TiN(111):NH (one NH in each N site of the next layer to grow), reaction N-H* + MoOCl4 → N-MoOCl3* + HCl, lateral cell area: 0.93 nm²
functional: r2SCAN+rVV10
remark: this method missed its lab check on barriers; its electronic state is in doubt; the path was followed in a higher electronic state; the saddle may be that of another motion
transition-state energy relative to the separated reactants: -0.55 eV

a-HfO2 with an OH site density of 6.7 sites/nm², reaction O-H* + HfCpCl3 → O-HfCl3* + CpH (HfCpCl3 = trichloro(cyclopentadienyl)hafnium) at a full inhibitor layer of aniline (bound by aniline + OH* → C6H6N* + H2O; 4.2 per nm²), less one molecule per cell,, lateral cell area: 1.19 nm²
functional: r2SCAN+rVV10
remark: not checked against measurements; one patch of a glass that a learned potential made
transition-state energy relative to the separated reactants: 0.67 eV
transition-state energy relative to the adsorbed state: 1.46 eV
ΔETS = ETS(with inhibitor) − ETS(without inhibitor), best site on each surface: 1.91 eV
ΔE_rxn (separated reactants → adsorbed products): 0.13 eV
overall energy change of reaction from isolated reactants to isolated products: 0.56 eV

clean NiAl(110) surface, reaction MoCl5 → MoCl4* + Cl* at a full inhibitor layer of butanethiol (bound by BuSH → C4H9S* + ½ H2; 6.5 per nm²), less one molecule per cell,, lateral cell area: 0.92 nm²
functional: rev-vdW-DF2//r2SCAN+rVV10
remark: not checked against measurements; from a constrained structure, not a true saddle; the inhibitors move aside, over an unknown barrier; the reference layer relaxed to a lower form; the top may be a constrained point on the way into the layer
transition-state energy relative to the separated reactants: 0.88 eV

clean W(110), reaction SiH2(NEt2)2 → SiH2(NEt2)* + NEt2* (SiH2(NEt2)2 = bis(diethylamino)silane) at a full inhibitor layer of aniline (bound by aniline → C6H6N* + ½ H2; 2.7 per nm²), lateral cell area: 1.48 nm²
functional: rev-vdW-DF2//r2SCAN+rVV10
remark: not checked against measurements; the inhibitors move aside, over an unknown barrier
transition-state energy relative to the separated reactants: 1.79 eV
transition-state energy relative to the adsorbed state: 2.55 eV
ΔETS = ETS(with inhibitor) − ETS(without inhibitor), best site on each surface: 4.92 eV
ΔE_rxn (separated reactants → adsorbed products): 1.30 eV

hydroxylated hexagonal La2O3(0001), with 10.0 OH per nm², reaction [C4H9S]* + MoCl5 → Cl* + [C4H9S]MoCl4 at a full inhibitor layer of butanethiol (bound by BuSH + OH* → C4H9S* + H2O; 5.8 per nm²), 1.20 nm² cell
functional: optB88-vdW//r2SCAN+rVV10
remark: not checked against measurements; a higher saddle may lie on the way; an unconfirmed saddle; the slab has a lower form; the surface has many forms, and lower ones may exist
transition-state energy relative to the separated reactants: 2.68 eV
transition-state energy relative to the adsorbed state: 3.33 eV

NH2/H-terminated Si(100)-(2×1) (one of each per dimer, all NH2 on the same side of the dimer row), reaction Si-H* + Ru(EtCp)2 → Si-Ru(EtCp)* + EtCpH (Ru(EtCp)2 = bis(ethylcyclopentadienyl)ruthenium) at a full inhibitor layer of butanethiol (bound by BuSH + NH2* → C4H9S* + NH3; 3.4 per nm²), lateral cell area: 1.18 nm²
functional: optB88-vdW//r2SCAN+rVV10
remark: not checked against measurements
transition-state energy relative to the separated reactants: 1.46 eV
transition-state energy relative to the adsorbed state: 2.36 eV
ΔE_rxn (separated reactants → adsorbed products): 1.27 eV
overall energy change of reaction from isolated reactants to isolated products: 0.96 eV

clean Mo(110), reaction Hf(MeCp)2Me2 → Hf(MeCp)Me2* + MeCp* (Hf(MeCp)2Me2 = dimethylbis(methylcyclopentadienyl)hafnium), lateral cell area: 1.12 nm²
functional: RPBE//r2SCAN+rVV10
remark: r2SCAN+rVV10 missed its lab check on barriers; a higher saddle may lie on the way; crowded by its periodic images; the saddle covers only part of the step; the saddle may be that of another motion
transition-state energy relative to the separated reactants: 1.07 eV
greatest barrier out of a local minimum on the reaction path: 0.21 eV

bare Ta(110), reaction Ru(EtCp)2 → Ru(EtCp)* + EtCp* (Ru(EtCp)2 = bis(ethylcyclopentadienyl)ruthenium), 1.23 nm² cell
functional: r2SCAN+rVV10
remark: this method missed its lab check on barriers; a higher saddle may lie on the way
transition-state energy relative to the separated reactants: -3.90 eV

clean TiC(100) surface, reaction Ru(tmm)(CO)3 → C7H5O3Ru* + H* (by C-H scission; Ru(tmm)(CO)3 = tricarbonyl(trimethylenemethane)ruthenium), lateral cell area: 1.21 nm²
functional: r2SCAN+rVV10
remark: this method missed its lab check on barriers
transition-state energy relative to the separated reactants: -0.11 eV

bare Cu(111), reaction AlEt3 → C6H14Al* + H* (by C-H scission; AlEt3 = triethylaluminium) at a full inhibitor layer of aniline (bound by aniline → C6H6N* + ½ H2; 5.4 per nm²), less one molecule per cell,, 1.48 nm² cell
functional: rev-vdW-DF2//r2SCAN+rVV10
remark: not checked against measurements
transition-state energy relative to the separated reactants: 0.68 eV
transition-state energy relative to the adsorbed state: 1.31 eV
ΔETS = ETS(with inhibitor) − ETS(without inhibitor), best site on each surface: 0.76 eV
ΔE_rxn (separated reactants → adsorbed products): 0.48 eV

a-Al2O3 with an OH site density of 7.2 sites/nm², reaction MoCl5 → MoCl4* + Cl* at a full inhibitor layer of phenylphosphonic acid (bound by PhPO3H2 + OH* → PC6H6O3* + H2O; 3.6 per nm²), less one molecule per cell,, lateral cell area: 1.11 nm²
functional: optB88-vdW//r2SCAN+rVV10
remark: not checked against measurements; an unconfirmed saddle; one patch of a glass that a learned potential made; the reference layer relaxed to a lower form; the slab has a lower form
transition-state energy relative to the separated reactants: 0.81 eV
transition-state energy relative to the adsorbed state: 2.01 eV
ΔETS = ETS(with inhibitor) − ETS(without inhibitor), best site on each surface: 2.40 eV

a-SiO2 with an OH site density of 4.1 sites/nm², reaction O-H* + Co(iPr-amd)2 → O-Co(iPr-amd)* + HiPr-amd (Co(iPr-amd)2 = bis(N,N'-diisopropylacetamidinato)cobalt) at a full inhibitor layer of (dimethylamino)trimethylsilane (bound by SiMe3(NMe2) + H* → SiC3H9* + C2H7N; 2.8 per nm²), less one molecule per cell,, lateral cell area: 1.45 nm²
functional: ωB97M-V//r2SCAN+rVV10
remark: not checked against measurements; one patch of a glass that a learned potential made; the slab has a lower form
transition-state energy relative to the separated reactants: -0.61 eV
transition-state energy relative to the adsorbed state: 0.32 eV
ΔETS = ETS(with inhibitor) − ETS(without inhibitor), best site on each surface: 0.36 eV
ΔE_rxn (separated reactants → adsorbed products): -1.56 eV
overall energy change of reaction from isolated reactants to isolated products: -0.11 eV